Calculated properties

Task: estimate the r²SCAN+SOC result for Rb2SiF2Cl4 (C2/m).
Answer: mean electron effective mass 0.62 electron masses

Q: What does mBJ give for CsKZnSiTe4 (I222)?
A: The mean electron effective mass is 0.47 electron masses.

Task: estimate the LAK result for Mg2Sn2PAs3 (C2, #5).
Answer: mean electron effective mass 0.13 electron masses

Task: estimate the r2SCAN result for BaPdO3 (P6_3/mmc, #194).
Answer: mean electron effective mass 1.06 electron masses

Q: What does r2SCAN give for Lu2YBiO6 (R3, #146)?
A: The mean electron effective mass is 1.18 electron masses.

Q: What does LDA give for Tl2ZnF4 (I4/mmm, #139)?
A: The mean electron effective mass is 0.43 electron masses.

Task: estimate the PBEsol result for Rb2K3NaO2Te (Pmm2, #25).
Answer: mean electron effective mass 0.38 electron masses

Q: What does LDA give for Ca2MgTe3 (P-3m1)?
A: The mean electron effective mass is 0.36 electron masses.